First-principles data

crystal & space group & system & theory & biaxial modulus (at small strain) [GPa] \\
\hline
lithium tantalum oxide LiTaO3 & R3c, No. 161 & LiNbO3 prototype, isotropic in-plane tensile strain in (11-20), out-of-plane dimension relaxed & r2SCAN meta-GGA & 316 \\